crystal  space group  method  occupation n_5d per Ta atom  centroid of the occupied Ta 5d PDOS (EF = 0) [eV]  occupation n_3d per Cr atom  centroid of the occupied Cr 3d PDOS (EF = 0) [eV]  occupation n_3p per Al atom  centroid of the occupied Al 3p PDOS (EF = 0) [eV]
Ta2Cr4Al3C3  C2/c  DFT (r2SCAN)  3.8  -3.45  5.1  -2.69  2.4  -3.94